We ran r2SCAN on HSE06 geometries on Ag on Si's site in diamond cubic Si (space group Fd-3m) (charge +1, spin 1, about Cs symmetry, nucleus: Si with 4 Si at 2.35 to 2.38 Å, 6.75 Å from the atom with the most spin, mean of 2 alike) (remark: the ground state is unsure; the isotropic part lacks core polarization) and found that its A_iso(²⁹Si) is -7.33 MHz and its axial spin-dipolar term b of the ²⁹Si A-tensor (A∥ = a_iso + 2b) is -1.59 MHz.
When a C antisite on the Si site adjacent to Ti on the Si site in 4H-SiC (4H polytype, charge -1, spin 1/2, on the quasi-cubic site of Si and the quasi-cubic site of Si, about C1 symmetry, nucleus: Si with 4 C at 1.83 to 1.90 Å, 3.03 Å from the atom with the most spin) is calculated with DD-PBE0 on HSE06 geometries (remark: the isotropic part lacks core polarization), the A_iso(²⁹Si) is -43.3 MHz and the axial spin-dipolar term b of the ²⁹Si A-tensor (A∥ = a_iso + 2b) is -0.74 MHz.